DFT results

amorphous InGaZnO₄, O atom (bonded to 1 Ga and 3 Zn; 3.02 Å from the defect) at an O vacancy holding one H (charge -1; as H on metal; the missing O was bonded to 1 Ga and 2 Zn; nearest metals Ga at 1.7 Å, Zn at 1.9 Å, Zn at 2.1 Å, Ga at 3.2 Å and Ga at 3.6 Å) / LAK on r2SCAN geometries (remark: such values missed their lab check; a learned potential made the glass; it may ionize in a larger cell; metals trap two of the electrons, and in HSE06 such forms are almost never as stable as charge +1; the sign means little, as η is near 1) / oxygen-17 quadrupolar coupling C_Q -2.96 MHz
amorphous mixed oxide of indium, gallium and zinc in the atomic proportions 2:2:1, O atom (bonded to 1 In and 2 Zn at 1.87 to 2.02 Å), melt-quench model no. 1, without defects / LAK on r2SCAN geometries (remark: such values missed their lab check; a learned potential made the glass) / oxygen-17 quadrupolar coupling C_Q 5.20 MHz
amorphous mixed oxide of indium, gallium and zinc in the atomic proportions 3:1:2, O atom (bonded to 1 In and 3 Zn; 3.95 Å from the defect) at an O vacancy (charge 0; the missing O was bonded to 1 In, 1 Ga and 2 Zn; nearest metals Ga at 1.8 Å, Zn at 1.9 Å, Zn at 2.4 Å, In at 2.5 Å and In at 3.4 Å) / LAK on r2SCAN geometries (remark: such values missed their lab check; a learned potential made the glass) / oxygen-17 quadrupolar coupling C_Q 2.22 MHz